Calculated properties

At the WC level, AuGaAl (F-43m) (+4.5% biaxial strain in the (001) plane, other dimensions held) shows a DOS within ~0.2 eV of E$_{F}$ of 0.337 states/eV per atom, a mean magnitude of the group velocity on the Fermi surface of 10.10 10⁵ m/s, a total energy per atom referenced to zero strain of 42.21 meV atom⁻¹ and an average of the two in-plane principal stresses (tension taken as positive) of 7.257 GPa.